First-principles data

Compound, Symmetry, Case, Functional, Remark, Result
"substrate-free HfO2 film 8 cation layers thick, cut parallel to the (011) plane of the monoclinic P21/c crystal", -, "at -3% biaxial strain, bare", LDA on r2SCAN+rVV10 geometries, not checked against measurements, "surface formation energy (mean of both faces, relative to the equally strained crystal) 1.89 J/m2; E − E_bulk(monoclinic P21/c, unstrained) 554.3 meV per cation; E_rel of the parent bulk at equal strain (ref. unstrained bulk m-phase, P21/c) 36.2 meV per cation; magnitude of the vacuum potential step across the slab 0.00 eV"
a free-standing (110) film of 8 cation layers cut from monoclinic (P21/c) ZrO2, -, with 3 × (O replaced by NH) on each face per 39 Å² cell, r2SCAN+rVV10, not checked against measurements, "surface formation energy (mean of both faces, relative to the crystal and free NH3 and H2O at 0 K) 3.11 J/m2; total energy referenced to the monoclinic (P21/c) bulk crystal and isolated NH3 and H2O at T = 0 K 933.7 meV per cation; formation energy per NH replacing one O of the pristine slab, using NH3 and producing H2O (negative if favorable) 1.118 eV"
"freestanding (010)-oriented Hf0.5Zr0.5O2 thin film 3 cation layers thick, cut from the ferroelectric orthorhombic Pca2_1 phase", -, "polar axis c, Hf and Zr in alternate planes, bare", r2SCAN+rVV10, not checked against measurements; it may have no barrier to the lower form; only metastable, surface formation energy (mean of both faces) 2.52 J/m2; E_rel (reference: bulk monoclinic P21/c) 1431.6 meV per cation; E_rel with respect to the lowest minimum located for this film 417 meV per cation; magnitude of the vacuum potential step across the slab 0.15 eV
free-standing (0001) film of 2 cation layers cut from hexagonal (P-3m1) La2O3, -, "indexed on a 3.9 × 3.9 × 6.1 Å cell, bare", HSE06 on r2SCAN+rVV10 geometries, not checked against measurements, surface formation energy (mean of both faces) 0.72 J/m2; energy relative to the bulk hexagonal (P-3m1) phase 604.8 meV per cation; magnitude of the vacuum potential step across the slab 0.00 eV
cubic TiN (titanium nitride), "Fm-3m, no. 225", "(7 -1 1) free surface, unreconstructed, vicinal to (100), lowest-energy edge termination in PBEsol at midway chemical potentials, whose least coordinated atom is N with 3 neighbours, with 0.5 more N atoms per period than the crystal and its terraces would have", LDA on rescaled PBEsol geometries, not checked against measurements, surface formation energy (chemical potentials midway between the pure elements' limits) 2.26 J/m2
a free-standing (101) film of 6 cation layers cut from rutile (P42/mnm) TiO2, -, "at +2% biaxial strain, bare", one-shot HSE06 on r2SCAN+rVV10 orbitals and geometries, not checked against measurements, "surface formation energy (mean of both faces, relative to the equally strained crystal) 1.03 J/m2"